Computed values

## Cu in Fm-3m, interstitial N, most stable site, N next to 6 Cu
r2SCAN results
Bader charge on N: -1.18 e
N Bader volume: 8.3 Å3

## Si(100)-(2×1), with one H on each dimer atom, N atom (in C3H8N; bonded to 2 C, and to Si of the surface) of the adsorbed product of the step Si-H* + Hf(NEtMe)4 → Si-NEtMe* + HfH(NEtMe)3, coverage 0.85 per nm²
r²SCAN on r²SCAN+rVV10 geometries results
remark: the product may have lower forms
ground-state partial charge on N from Bader analysis: -1.54 e
Bader charge on core-ionised N, counting the hole's positive charge: -1.35 e
screening electrons gained by the adsorbate with the core hole (Bader count, which overstates charge transfer): 0.25

## β-Si3N4 in P63/m, C on Si's site, charge -2
r2SCAN results
Bader effective charge of an individual N atom at a distance of 3.8 Å from the defect center: -2.29 e
Bader effective charge of an individual Si atom at a distance of 3.9 Å from the defect center: 3.08 e

## clean (101̄0)-oriented AlN surface, surface N atom (bonded to H and 3 Al; level with the adsorbate-free surface's top heavy atom) beside reacted MeOH (split into CH3O (on Al) and H (on N)), areal coverage of 1.08 per square nanometer
r²SCAN on r²SCAN+rVV10 geometries results
remark: other products may be lower
ground-state partial charge on N from Bader analysis: -2.04 e
Bader charge on core-ionised N, counting the hole's positive charge: -1.60 e